{"compound": "amorphous InGaZnO4 of low density (4.75 g/cm³)", "system": "Ga atom (bonded to 4 O; 3.76 Å from the defect) at interstitial H (charge +1; as a hydroxyl; nearest metals Zn at 2.4 Å, Zn at 2.4 Å, Ga at 2.7 Å, In at 2.9 Å and Zn at 3.4 Å)", "method": "r2SCAN meta-GGA", "remark": "not checked against measurements; a learned potential made the glass; without the cell's charged background, about 0.2 eV higher per unit of positive charge; with the core hole its sign may differ", "initial-state Ga 1s binding-energy shift (relative to its element's mean in the defect-free film) [eV]": 0.11, "initial-state Ga 1s binding-energy shift (relative to the same atom without the defect) [eV]": 0.07}
{"compound": "a-InGaZnO (In:Ga:Zn = 1:1:4)", "system": "O atom (bonded to 1 In and 3 Zn; 3.44 Å from the defect) at an O vacancy holding one H (charge -1; as H on metal; the missing O was bonded to 4 Zn; nearest metals Zn at 1.1 Å, Zn at 1.6 Å, Zn at 2.2 Å, Zn at 3.2 Å and Zn at 3.3 Å)", "method": "r2SCAN meta-GGA", "remark": "not checked against measurements; a learned potential made the glass; metals trap two of the electrons, and in HSE06 such forms are almost never as stable as charge +1; includes a lasting rearrangement of the glass; without the cell's charged background, about 0.2 eV higher per unit of positive charge; with the core hole its sign may differ", "initial-state O 1s binding-energy shift (relative to its element's mean in the defect-free film) [eV]": 0.28, "initial-state O 1s binding-energy shift (relative to the same atom without the defect) [eV]": -0.18}
{"compound": "a-InGaZnO (In:Ga:Zn = 2:1:1)", "system": "O atom (bonded to 4 In; 3.59 Å from the defect) at an O vacancy holding one H (charge +1; as H on metal; the missing O was bonded to 3 In and 1 Zn; nearest metals Zn at 1.9 Å, In at 2.2 Å, In at 2.4 Å, In at 2.6 Å and In at 3.5 Å)", "method": "r2SCAN meta-GGA", "remark": "such values missed their lab check; a learned potential made the glass", "quadrupole coupling C_Q of ¹⁷O [MHz]": 2.75, "field-gradient asymmetry η": 0.60}
{"compound": "β-Si3N4(10-10) with 4.5 NH2 and 4.5 NH per nm²", "system": "etch step (*N)3Si(NH2) + HF(g) → (*N)3SiF + NH3(g) (HF replacing NH2), 1.32 nm² cell", "method": "HSE06-D3(BJ)//r2SCAN+rVV10", "calculated gap of the thin slab with its surface states (before the step) [eV]": 4.67, "highest occupied level of the slab (before the step, relative to vacuum) [eV]": -5.52, "lowest unoccupied level of the slab (before the step, relative to vacuum) [eV]": -0.85, "calculated gap of the thin slab with its surface states (after the step, with any gaseous product gone) [eV]": 4.80, "highest occupied level of the slab (after the step, with any gaseous product gone, relative to vacuum) [eV]": -5.66, "lowest unoccupied level of the slab (after the step, with any gaseous product gone, relative to vacuum) [eV]": -0.86}
{"compound": "amorphous gallium-zinc oxide (1:2 Ga:Zn)", "system": "Zn atom (bonded to 4 O at 1.89 to 2.07 Å), quenched structure 2, no defects", "method": "r2SCAN meta-GGA", "remark": "such values missed their lab check; a learned potential made the glass; the sign means little, as η is near 1", "quadrupole coupling C_Q of ⁶⁷Zn [MHz]": 21.9, "field-gradient asymmetry η": 0.94}
{"compound": "gaseous CoCp(CO)(NH3)", "system": "name: ammine(carbonyl)(cyclopentadienyl)cobalt", "method": "ωB97M-V without VV10//ωB97X-D3(BJ)", "remark": "a ground state's spin is unsure", "dipole moment [D]": 4.93}
{"compound": "Al(C2H5)3Cl(ads) → Al(C2H5)3(ads) + Cl(ads) on Al3Sc(111) with mixed Al/Sc termination", "method": "harmonic transition-state theory on RPBE//rev-vdW-DF2", "remark": "the barrier may be too low, as DFT didn't follow the whole path", "log10 of the forward rate constant in s⁻¹ (200 °C)": 10.3, "log10 of the forward rate constant in s⁻¹ (300 °C)": 10.6, "log10 of the forward rate constant in s⁻¹ (400 °C)": 10.8, "log10 of the backward rate constant in s⁻¹ (300 °C, per site at unit coverages)": 9.1}
{"compound": "thermal ALD of Al3Ta on Al-terminated Al3Ta(110) from TaF5, then Al(CH3)2Cl, then H2", "system": "doses: 10 Pa for 2 s then 100 Pa for 10 s then 100 Pa for 10 s, with 5 s purges", "method": "a mean-field microkinetic model on RPBE//rev-vdW-DF2 (worse than guessing on published processes)", "remark": "this model missed its lab check; saturation is unsure, as dense layers rebuild the surface; the cycles deposit an excess of the co-reactant's metal, off the film's composition, with solid C favoured; the amount may depend on the film's assumed reach; the co-reactant alone keeps depositing its own metal", "net Al growth per cycle (400 °C) [atoms/nm²]": 110, "net Ta growth per cycle (400 °C) [atoms/nm²]": 16}
{"compound": "MeNH2 adsorbed on bare Ge(100), with buckled dimers (p(2×2))", "system": "adsorbed as the whole molecule, 0.78 per square nanometre", "method": "HSE06-D3//r2SCAN+rVV10", "remark": "the same calculation in r2SCAN+rVV10 missed its lab check", "adsorption energy (negative if bound) [eV]": -1.48}
{"compound": "isolated system of one neutral nitrogen atom and one neutral lead atom", "system": "lowest-energy state found, with respect to the isolated atoms", "method": "scalar-relativistic MP2", "remark": "not checked against measurements", "interaction energy (0.3 Å apart) [eV]": 3670.5, "interaction energy (0.35 Å apart) [eV]": 2478.9, "interaction energy (0.4 Å apart) [eV]": 1739.9, "interaction energy (0.45 Å apart) [eV]": 1257.9, "interaction energy (0.5 Å apart) [eV]": 926.7, "interaction energy (0.6 Å apart) [eV]": 519.6}
{"compound": "Cu2O(100) with 5.6 bridging OH per nm² (a model of copper's native oxide), carrying the product of RuCp2 → C10H9Ru* + H* (by C-H scission, and then H2O leaves to the gas, taking the surface's OH with it)", "system": "H2 adsorbed, simulation cell cross-section 1.43 nm²", "method": "r2SCAN+rVV10", "remark": "the precursor's own reaction is doubtful", "change in the cell's dipole moment on adsorption (positive if its positive end points outward) [e Å]": 0.00, "zero-point correction to the adsorption energy [eV]": 0.05, "harmonic entropy of adsorption (250 °C, 1 bar) [J/(mol K)]": -68}
{"compound": "amorphous indium-gallium oxide (1:1 In:Ga)", "system": "O atom (bonded to 1 In and 2 Ga at 1.87 to 2.02 Å), quenched structure 3, no defects", "method": "LAK on r2SCAN geometries", "remark": "such values missed their lab check; a learned potential made the glass", "quadrupole coupling C_Q of ¹⁷O [MHz]": 4.77}
{"compound": "tantalum diffusion along the (10-11)[1-210] symmetric tilt grain boundary in hexagonal close-packed ruthenium", "method": "RPBE", "remark": "the same calculation in r2SCAN missed its lab check", "segregation energy from its most stable site in bulk Ru (negative if bound) [eV]": -0.35}
{"compound": "Sn on Ta's site in amorphous Ta36Si14N50", "system": "mean over sites", "method": "RPBE on r2SCAN geometries", "remark": "not checked against measurements; a learned potential made the glass; the glass settled further at some sites; only 1 site gave a value", "substitution energy (against bulk Sn and bulk Ta) [eV]": 3.07}
{"compound": "clean (110) surface of tungsten", "system": "reaction [C2H3O2]* + Mo(NtBu)2(NMe2)2 → NMe2* + [C2H3O2]Mo(NtBu)2(NMe2)* (Mo(NtBu)2(NMe2)2 = bis(tert-butylimido)bis(dimethylamido)molybdenum) at a full inhibitor layer of acetic acid (bound by AcOH → C2H3O2* + ½ H2; 7.4 per nm²), in-plane cell area 1.48 nm², pressure of the gas 10 Pa", "method": "transition-state theory on r2SCAN+rVV10", "remark": "not checked against measurements; from a constrained structure, not a true saddle; the final products' energy is unknown; with estimated vibrations", "log10 of the net rate per site in s⁻¹, ignoring competing reactions (150 °C)": -84.5, "log10 of the net rate per site in s⁻¹, ignoring competing reactions (250 °C)": -69.6, "log10 of the net rate per site in s⁻¹, ignoring competing reactions (350 °C)": -59.5}
{"compound": "sulfur diffusion along the Σ5 (310)[001] symmetric tilt grain boundary in fcc silver", "method": "RPBE", "remark": "the same calculation in r2SCAN missed its lab check; may depend on the cell's width", "activation energy including any defect formation (along [1-30]) [eV]": 0.67, "activation energy in the easiest direction minus the bulk's [eV]": -0.54, "activation energy in the easiest direction minus the bulk's, plus the segregation energy [eV]": -1.05}
{"compound": "amorphous In-Ga oxide (In:Ga = 1:2)", "system": "O atom (bonded to 3 In and 1 Ga; 3.35 Å from the defect) at an O vacancy (charge 0; the missing O was bonded to 2 In and 2 Ga; nearest metals Ga at 1.5 Å, In at 1.9 Å, In at 2.3 Å, Ga at 2.5 Å and Ga at 3.4 Å)", "method": "LAK on r2SCAN geometries", "remark": "such values missed their lab check; a learned potential made the glass", "quadrupole coupling C_Q of ¹⁷O [MHz]": -2.32}
{"compound": "Rh(CH2CHCH2)(ad) + H(ad) → Rh(ad) + CH3CHCH2(ad) on Rh(111)", "method": "r2SCAN+rVV10//rev-vdW-DF2", "remark": "this method puts whole depositions too far uphill; the slab's lower magnetic state isn't used", "reaction energy (each species adsorbed separately) [eV]": 0.57}
{"compound": "the gas-phase silylation IrCl(CO)3 + SiH4 → Ir(SiH3)(CO)3 + HCl", "method": "transition-state theory with Eckart tunneling on r2SCAN-D4//ωB97X-D3(BJ)", "remark": "not checked against measurements", "log10 of the rate constant in cm³ molecule⁻¹ s⁻¹ (100 °C, high-pressure limit)": -20.3, "log10 of the rate constant in cm³ molecule⁻¹ s⁻¹ (200 °C, high-pressure limit)": -18.8, "log10 of the rate constant in cm³ molecule⁻¹ s⁻¹ (300 °C, high-pressure limit)": -17.7, "log10 of the rate constant in cm³ molecule⁻¹ s⁻¹ (400 °C, high-pressure limit)": -17.0}
{"compound": "gaseous TaF5(thf)", "system": "name: pentafluoro(tetrahydrofuran)tantalum", "method": "ωB97X-D3(BJ)", "largest F-Ta-O angle [degrees]": 180}
{"compound": "CsCl-type MgRh", "space_group": "Pm-3m", "system": "r2SCAN structure", "method": "PBEsol + Boltzmann transport with a constant mean free path", "remark": "the same calculation in r2SCAN missed its lab check", "ordinary weak-field Hall coefficient at 295 K (negative if electron-like) [×10⁻¹⁰ m³/C]": 1.04}
{"compound": "amorphous In-Ga-Zn oxide (In:Ga:Zn = 2:1:2)", "system": "O atom (bonded to 3 In; 2.96 Å from the defect) at an O vacancy holding two H (charge 0; as two H on metals; the missing O was bonded to 3 In and 1 Ga; nearest metals Ga at 1.9 Å, In at 2.3 Å, In at 2.6 Å, In at 2.6 Å and Ga at 3.3 Å)", "method": "r2SCAN meta-GGA", "remark": "such values missed their lab check; a learned potential made the glass", "quadrupole coupling C_Q of ¹⁷O [MHz]": 5.21, "field-gradient asymmetry η": 0.18}
{"compound": "Zn and Zr co-doped wurtzite AlN (16.7% and 16.7% of cation sites, respectively)", "system": "film orientation (0001), -1% biaxial strain, Al32Zn8Zr8N48 simulation cell, one quasi-random structure", "method": "r2SCAN meta-GGA", "remark": "not checked against measurements", "longitudinal sound speed along c at open circuit [km/s]": 8.58}
{"compound": "amorphous Al2O3 surface with an OH density of 7.2 nm⁻²", "system": "H2O adsorbed on a full inhibitor layer of bis(dimethylamino)dimethylsilane (bound by SiMe2(NMe2)2 + H* → SiC4H12N* + C2H7N; 1.8 per nm²), simulation cell cross-section 1.11 nm²", "method": "ωB97M-V//r2SCAN+rVV10", "remark": "r2SCAN+rVV10 missed its lab check on layers' densities and losses; one patch of a glass that a learned potential made; the slab has a lower form", "molecular adsorption energy (negative if bound) [eV]": -0.86}
{"compound": "reaction Pt(CH3)(Cp)* → Pt(Cp)* + CH3* on Si-terminated PtSi(011) (axes b < a < c)", "method": "harmonic transition-state theory on r2SCAN+rVV10//rev-vdW-DF2", "remark": "the same calculation in rev-vdW-DF2 missed its lab check on barriers; the surface itself rearranges; the saddle is mainly another motion than the bond's breaking", "log10 of the forward rate constant in s⁻¹ (200 °C)": 9.0, "log10 of the forward rate constant in s⁻¹ (300 °C)": 9.7, "log10 of the forward rate constant in s⁻¹ (400 °C)": 10.2}
{"compound": "(111) surface of cubic bixbyite In2O3, initially clean, after substitution of 2 Br for each of 3.4 O atoms per nm²", "system": "removal of one surface atom as InBr3(g), 1.78 nm^2 surface supercell", "method": "r2SCAN+rVV10", "remark": "not checked against measurements; a rebuilt layer, which a real surface needn't reach; an upper bound", "removal energy (at the easiest site found, with any ligands taken from the surface) [eV]": 2.34}
{"compound": "gas-phase abstraction TS connecting the reactants MoO2Cl2 + SiCl3 to the products MoO2Cl + SiCl4", "system": "doublet pathway", "method": "ωB97X-D3(BJ)", "Mo-Cl distance (breaking bond) [Å]": 2.37, "Mo-Cl Mayer bond order (breaking bond)": 0.72, "Si-Cl distance (forming bond) [Å]": 2.50, "Si-Cl Mayer bond order (forming bond)": 0.46}
{"compound": "a-InGaZnO (In:Ga:Zn = 5:1:6)", "system": "O atom (bonded to 2 In and 1 Ga; 3.42 Å from the defect) at interstitial H (charge +1; as a hydroxyl; nearest metals Zn at 2.4 Å, Zn at 2.6 Å, In at 2.7 Å, In at 2.9 Å and Zn at 3.0 Å)", "method": "r2SCAN meta-GGA", "remark": "not checked against measurements; a learned potential made the glass; without the cell's charged background, about 0.2 eV higher per unit of positive charge; with the core hole its sign may differ", "initial-state O 1s binding-energy shift (relative to its element's mean in the defect-free film) [eV]": -0.04, "initial-state O 1s binding-energy shift (relative to the same atom without the defect) [eV]": 0.31}
{"compound": "P42/nmc-phase Hf0.5Zr0.5O2 (tetragonal)", "system": "in-plane lattice fixed to the polar phase's (101) plane at 0% biaxial strain, most stable orientation of this phase, one Hf16Zr16O64 special quasirandom structure", "method": "DFT (PBEsol)", "remark": "the same calculation in r2SCAN+rVV10 missed its lab check", "mean static permittivity (at fixed strain)": 60.8, "static permittivity normal to the film (at fixed strain, with its fourfold axis at about 45° to the film's normal)": 51.0, "lowest principal static permittivity (at fixed strain)": 18.8, "middle principal static permittivity (at fixed strain)": 79.0, "highest principal static permittivity (at fixed strain)": 84.7}
{"compound": "gas-phase abstraction from SnCl2 by SiH3 to form SnCl and SiH3Cl", "method": "transition-state theory with Eckart tunneling on PBE0-D3(BJ)//ωB97X-D3(BJ)", "remark": "overstated, as the saddle lies below the reactants", "log10 of the rate constant in cm³ molecule⁻¹ s⁻¹ (100 °C, high-pressure limit)": -9.4, "log10 of the rate constant in cm³ molecule⁻¹ s⁻¹ (200 °C, high-pressure limit)": -9.5, "log10 of the rate constant in cm³ molecule⁻¹ s⁻¹ (300 °C, high-pressure limit)": -10.0, "log10 of the rate constant in cm³ molecule⁻¹ s⁻¹ (400 °C, high-pressure limit)": -10.4}
{"compound": "a-InGaZnO (In:Ga:Zn = 10:1:1)", "system": "In atom (bonded to 7 O; to 6 O without the defect; 3.21 Å from the defect) at interstitial H (charge -1; as a hydroxyl; nearest metals In at 2.4 Å, In at 2.5 Å, In at 2.5 Å, In at 2.6 Å and In at 3.1 Å)", "method": "LAK on r2SCAN geometries", "remark": "such values missed their lab check, which had only other elements; a learned potential made the glass; it may ionize in a larger cell; metals trap two of the electrons, and in HSE06 such forms are almost never as stable as charge +1; includes a lasting rearrangement of the glass", "quadrupole coupling C_Q of ¹¹⁵In [MHz]": 247}
{"compound": "HfO2:Ca (Pca2₁, 6.25% cation-site substitution, 3.12% of O sites vacant for charge balance)", "system": "zero stress, single Hf30Ca2O62 SQS, single domain, axis 1 ∥ long axis, axis 3 ∥ P (fluorite reference)", "method": "DFT-LDA", "remark": "not checked against measurements", "piezoelectric constant e33 [C/m²]": -1.24, "piezoelectric constant e31 [C/m²]": -0.81, "piezoelectric constant e32 [C/m²]": -1.33, "piezoelectric constant e15 [C/m²]": -0.09, "piezoelectric constant e24 [C/m²]": 0.60}